Computed values

Compound & Space group & System & Method & Remark & Result \\
\hline
the reaction AlFI2* → AlI2* + F* on Al/Ir-terminated IrAl(110) & - & - & harmonic transition-state theory on optB88-vdW//rev-vdW-DF2 & the same calculation in rev-vdW-DF2 missed its lab check on barriers; further bonds break past the saddle & log10 of the forward rate constant in s⁻¹ (200 °C) -2.5; log10 of the forward rate constant in s⁻¹ (300 °C) 0.1; log10 of the forward rate constant in s⁻¹ (400 °C) 1.9; log10 of the backward rate constant in s⁻¹ (300 °C, per site at unit coverages) 10.8; log10 of the reaction probability per collision from the gas (300 °C) 0.0 \\
interstitial H in amorphous In-Zn oxide (In:Zn = 5:1) & - & 174-atom sample no. 5 & HISS & a learned potential made the glass; not checked against measurements & transition level below conduction band (+1/-1, between each charge's most stable site, counting only the hydride at -1) -0.90 eV; transition level below conduction band (+1/-1, between each charge's most stable site) -0.44 eV \\
ordered In$_{0.75}$Al$_{0.25}$As & P$\bar{4}$3m, #215 & C interstitial, atomically ordered alloy & r2SCAN+rVV10 & - & Bader charge of the C atom (defect charge +2) -1.38 e; Bader charge of the C atom (defect charge +1) -1.45 e; Bader charge of the C atom (defect charge 0) -1.45 e \\
a-In–Ga–Zn–O with cation ratio In:Ga:Zn = 2:1:2 & - & O atom (neighbours Ga at 1.84 Å (which has 4 O), Zn at 2.09 Å (4 O), In at 2.23 Å (6 O), In at 2.30 Å (6 O)), quenched sample no. 4, free of defects & r2SCAN ΔSCF & not checked against measurements; a learned potential made the glass & core-level O 1s binding-energy shift (relative to its element's mean in the defect-free film) 0.10 eV \\
MgF$_2$(110) & - & reaction Mg* + F* + HBr(g) → MgBr* + HF(g) at a top Mg atom (originally bonded to 5 F), 1.58 nm² supercell & RPBE//r2SCAN+rVV10 & not checked against measurements; a state may be metastable & reaction energy of the ligand's uptake 1.27 eV \\
OH-terminated amorphous Al$_2$O$_3$ (7.2 OH nm⁻²) & - & reaction C4H7O2* + H* → nPrCOOH at a full inhibitor layer of butanoic acid (bound by nPrCOOH + OH* → C4H7O2* + H2O; 4.5 per nm²), surface cell area 1.11 nm² & rev-vdW-DF2//r2SCAN+rVV10 & r2SCAN+rVV10 missed its lab check on layers' densities and losses; one patch of a glass that a learned potential made; other bonds change too; the slab has a lower form & reaction energy (to the separated products) 2.35 eV; desorption energy of the gaseous product 1.39 eV \\
B1-MgO/B1-BeO (001) superlattice & - & alternating slabs 1 and 1 cation planes thick, cell and ions relaxed without stress, sp. gr. P21, pseudocubic axes ordered a ≤ b & DFT (LDA) & the same calculation in r2SCAN+rVV10 missed its lab check; the rock-salt cell is probably only metastable & soft-mode frequency along a 324 cm-1; soft-mode frequency along b 235 cm-1; soft-mode frequency along c 419 cm-1; soft-mode share of the ionic permittivity along a 0.16; soft-mode share of the ionic permittivity along b 0.12; soft-mode share of the ionic permittivity along c 0.47 \\
dissociation step Mo(NH)Cl$_2$(ad) → MoCl$_2$(ad) + NH(ad) on β-Mo$_2$N(001) with mixed Mo/N termination & - & - & harmonic transition-state theory on r2SCAN+rVV10//rev-vdW-DF2 & the same calculation in rev-vdW-DF2 missed its lab check on barriers & log10 of the forward rate constant in s⁻¹ (200 °C) 1.3; log10 of the forward rate constant in s⁻¹ (300 °C) 3.2; log10 of the forward rate constant in s⁻¹ (400 °C) 4.6; log10 of the backward rate constant in s⁻¹ (300 °C, per site at unit coverages) 3.5 \\